DFT results

r2SCAN+U gives Ba2UPuO6 (I4/m, #87) a D_calc of 8.27 g/cc.